Calculated properties

DFT (LDA) run on hexagonal lithium antimonide [P63/mmc] finished: formation energy per atom = -0.69 eV per atom